Simulation summary

| formula | space group | system | theory | remark | energy of formation [eV] |
|---|---|---|---|---|---|
| Ag3Al5 | P2/m | neutral aluminum vacancy (V_Al) (next to 5 Ag and 7 Al), 32-atom simulation cell, Ag-rich chemical potentials | HSE06 | doubtful: it includes the strain energy of another functional's geometry | 0.81 |
| Ba2Pd6SiP | R-3m | neutral silicon antisite on the palladium site (Si_Pd), 30-atom cell, chemical potentials of the pure elements | r2SCAN-L | doubtful: it includes the strain energy of another functional's geometry | 1.12 |
| ZrPt6Al | P4/mmm | neutral zirconium antisite on the platinum site (Zr_Pt) (next to 4 Al and 8 Pt), 32-atom cell, chemical potentials of the pure elements | PET-MAD-S 1.6 (machine-learned potential) | - | -1.35 |
| ZrTi4NbN6 | P3m1 | neutral nitrogen vacancy (V_N) (site 4 of 6), 48-atom cell, chemical potentials of the pure elements | PBEsol | doubtful: the cells may differ in a second way, such as a distortion that only some of them made, so their differences needn't come from the stated change | 2.80 |
| MgRuAs | Pnma | neutral Mg-on-Ru antisite, 24-atom cell, from the pure elements | LDA | doubtful: it includes the strain energy of another functional's geometry | 0.58 |
| Mg3Y3PdCuGa | P3 | neutral nitrogen interstitial defect (N_i), 27-atom cell, chemical potentials of the pure elements | MACE-MPA-0 (machine-learned potential) | - | -1.65 |
| Hg2Zn3S3Se2 | R3m | neutral native zinc interstitial (Zn_i), 40-atom cell, chemical potentials of the pure elements | PBEsol | - | 1.98 |
| InAsO4 | Cmcm | neutral As vacancy, 36-atom cell, from the pure elements | r²SCAN | - | 8.75 |